formula	space group	system	method	remark	result
TaN (tantalum mononitride)	Fm3̄m	free-standing [110] nanowire (d = 0.42 nm), modeled as a periodic Ta₂N₂ cell of 4 atoms	DFT-r2SCAN	this method missed its lab check on elements' work functions; magnetic here, unlike the bulk, perhaps spuriously	work function 4.09 eV
an adlayer of NH3 on Al/Ru-terminated RuAl(110)	-	1.01 nm² cell	rev-vdW-DF2	-	work function (7.9 per nm²) 2.62 eV; mean Bader charge per adsorbate (7.9 per nm²) -0.06 e
initially bare Rh(100), after adsorbing 13.9 S per nm²	-	1.15 nm² cell	RPBE//r2SCAN+rVV10	a rebuilt layer, which a real surface needn't reach; r2SCAN+rVV10 missed its lab check on level shifts; r2SCAN+rVV10's magnetism here may be an artefact	work function 4.91 eV; change in work function from the unmodified surface -0.01 eV
layer of adsorbed methylcyclopentadienyl on Ir(100)	-	A = 1.19 nm²	rev-vdW-DF2	-	work function (3.4 per nm²) 3.67 eV; mean Bader charge per adsorbate (3.4 per nm²) -0.34 e
OsSi	Pm-3m	free-standing 1.25 nm thick (110) film, 6 atomic layers	RPBE on rescaled r2SCAN geometries	this method missed its lab check on elements' work functions	work function 4.91 eV
Nb(110) + 1.1 F/nm² (adsorbed on the bare surface)	-	cell area 0.92 nm²	RPBE//r2SCAN+rVV10	r2SCAN+rVV10 missed its lab check on level shifts	work function 4.32 eV; change in work function from the unmodified surface -0.06 eV
an adlayer of atomic C on Al-terminated D023-ZrAl3(110)	-	1.47 nm² cell	rev-vdW-DF2	the surface itself rearranges; at best metastable in rev-vdW-DF2	work function (10.2 per nm²) 4.09 eV; mean Bader charge per adsorbate (10.2 per nm²) -2.66 e
initially bare Ru(10-10), after adsorbing 13.1 S per nm²	-	0.92 nm² cell	r2SCAN+rVV10	a rebuilt layer, which a real surface needn't reach; r2SCAN+rVV10's magnetism here may be an artefact; this method missed its lab check on level shifts	work function 5.40 eV; change in work function from the unmodified surface 0.54 eV
adsorbed Al(CH₃) on Al/Cu-terminated θ-CuAl₂(101)	-	A = 1.41 nm²	rev-vdW-DF2	-	work function (0.7 per nm²) 4.53 eV; mean Bader charge per adsorbate (0.7 per nm²) 0.45 e; work function (4.3 per nm²) 4.50 eV; mean Bader charge per adsorbate (4.3 per nm²) 0.38 e; work function (5.7 per nm²) 4.54 eV; mean Bader charge per adsorbate (5.7 per nm²) 0.39 e
Ni (nickel)	Fm3̄m	free-standing [100] nanowire (d = 0.73 nm), 14 atoms per unit cell	r2SCAN on rescaled PBEsol geometries	this method missed its lab check on elements' work functions	work function 4.29 eV
PdSi (palladium monosilicide)	Pnma	freestanding 1.68 nm (100) film, 24-atomic-layer slab, Si-terminated on both sides, unrelaxed spacing of 0.97 Å to the subsurface Pd layer	RPBE on rescaled r2SCAN geometries	this method missed its lab check on elements' work functions	work function 4.80 eV
Cu(100) + 3.9 F/nm² (adsorbed on the bare surface)	-	cell area 1.01 nm²	RPBE//r2SCAN+rVV10	r2SCAN+rVV10 missed its lab check on level shifts	work function 5.42 eV; change in work function from the unmodified surface 1.08 eV
CoAl	Pm-3m	free-standing 1.91 nm diameter [110] nanowire, 102 atoms per repeat, as Al51Co51	r2SCAN on rescaled PBEsol geometries	this method missed its lab check on elements' work functions	work function 4.28 eV
Y adatom on a free-standing 1T-TiS₂ monolayer containing a single top-layer S vacancy	-	at the site where it settles coming from above, 47 atoms per repeat unit of the sheet	r2SCAN+rVV10	-	work function (on the atom's side) 4.85 eV